We ran rev-vdW-DF2 on a sheet of GeBiSbTe4 in R3m (2 layers) and found that its mean nearest-neighbour distance is 3.004 angstrom, its separation of the outermost nuclei along the surface normal is 25.15 angstrom and its mean interlayer d-spacing is 13.98 angstrom.
We ran GGA-PBE on the (100) surface of TiSiO4 in C2/m (8.9 Å film) and found that its conduction band minimum below the vacuum level is 4.43 eV.
We ran PBE+rVV10L on a bismuth atom occupying a molybdenum lattice site (site 1 of 3) in ordered MoS0.5Se1.5 in P-6m2, hexagonal (substitution level 1/12) and found that its calculated energy gap between occupied and unoccupied states is 0.000 eV.
When V2FeCo5N2 in Fmmm, orthorhombic is calculated with MACE-MPA-0 (machine-learned potential), the bulk modulus is 217 GPa.
When Pd2LiBi in P4/mmm, tetragonal is calculated with GGA-PBEsol, the mean atomic volume is 17.1 Å³ per atom.
When an antimony atom occupying a molybdenum lattice site (next to 2 Mo, 2 Se and 4 Te) in MoSeTe in Pm, monoclinic (doped with 25% antimony) is calculated with DFT-LDA, the density of states within about 0.4 eV of the Fermi energy is 0.470 states/eV per atom.
When Al3NP2 in P3m1 is calculated with MACE-MPA-0+D3(BJ) (machine-learned potential), the enthalpy of formation is -0.64 eV/atom.
We ran PET-MAD-S 1.6+D3(BJ) (machine-learned potential) on SnPtS4 in P2/m, monoclinic and found that its shear modulus (VRH average) is 29.08 GPa, its Hill-averaged Young's modulus is 71.96 GPa and its isotropic Poisson ratio (VRH) is 0.237.
We ran GGA-PBE on TiGeSi(001) surface in C2/c, monoclinic (10.9 Å thick film) and found that its density of states within about 0.2 eV of the Fermi energy is 0.659 states/eV per atom.
We ran PET-OMat-S (machine-learned potential) on PdNiSi in P-62m, hexagonal and found that its mean atomic volume is 12.7 Å³ per atom.
When Mg2Si(111) surface in Fm-3m, cubic (18.3 Å thick film) is calculated with GGA-PBE (remark: doubtful: it includes the strain energy of another functional's geometry), the specific surface energy is 0.61 J/m2.
When ordered CdS0.5Se0.5(11-20) surface in R-3m, rhombohedral (7.9 Å thick film) is calculated with GGA-PBE, the conduction band minimum below the vacuum level is 4.93 eV.
When HfZrGe2O8 in I-4 is calculated with GGA-PBE, the unit cell dimension a is 4.900 angstrom, the c-axis lattice parameter is 10.64 angstrom, the crystal density is 7.054 g/cm³, the mean nearest-neighbour distance is 1.853 angstrom and the average distance d_avg from Ge to the 4 nearest atoms is 1.795 angstrom.
When the (0001) surface of α-Al2O3 in R-3c (10.8 Å film) is calculated with PW91, the calculated energy band gap is 4.86 eV. Experiment gives bulk Al2O3 (sapphire, R-3c) a band gap of 9.0 eV.
We ran r²SCAN on Sb substituting for Te in LaCuOTe in P4/nmm (1 in 8) and found that its unit cell dimension a is 4.169 angstrom, its c-axis lattice parameter is 9.421 angstrom, its average distance from the dopant site to its 4 nearest neighbors is 2.573 angstrom and its change in cell volume per atom is 0.127 %.
We ran GGA-PBEsol on AlBN2(010) surface in Cm, monoclinic (8.2 Å thick film) and found that its conduction band minimum below the vacuum level is 2.76 eV.
When an indium atom occupying a cadmium lattice site in wurtzite CdS (substitution level 1/18) is calculated with SevenNet-l3i5 (machine-learned potential), the substitution energy is 0.08 eV.
When Zn2SeS in P-4m2 (under +2% of biaxial strain in the (001) plane) is calculated with PBE0@PBE, the calculated largest energy gap near the Fermi level is 3.378 eV and the calculated energy gap between occupied and unoccupied states is 3.378 eV.
When the (10-10) surface of Ta2NbC3 in P-3m1 (8.1 Å film) is calculated with DFT-LDA, the density of states within about 0.2 eV of the Fermi energy is 0.378 states/eV per atom.
When a neutral missing gold atom in Au2InGa2 in P63/mmc, hexagonal (supercell size: 30 atoms, reference: pure elements) is calculated with GGA-PBE, the formation enthalpy is 1.27 eV.
When Ba2CaWO6 in I4/m is calculated with GGA-PBEsol, the elastic stiffness coefficient c44 is 21.11 GPa, the isotropic Poisson ratio (VRH) is 0.341, the polycrystalline P-wave velocity is 5.170 km s⁻¹, the polycrystalline shear wave velocity is 2.538 km s⁻¹ and the θ_D from elastic constants is 347.6 K.
When hexagonal Na3Bi(0001) surface in P63/mmc, hexagonal (14.4 Å thick film) is calculated with HSEsol, the ionization energy is 3.17 eV.
We ran HSE06@PBE on ordered Ga0.5Al0.5P(010) surface in Pmc21, orthorhombic (13.3 Å thick film) and found that its conduction band minimum below the vacuum level is 3.51 eV.
We ran GGA-PBE on a mercury atom occupying an aluminum lattice site (next to 3 Ag, 6 Al and 3 Cu) in AgCu2Al2 in R3m, rhombohedral (substitution level 1/14) and found that its density of states within about 0.4 eV of the Fermi energy is 0.322 states/eV per atom.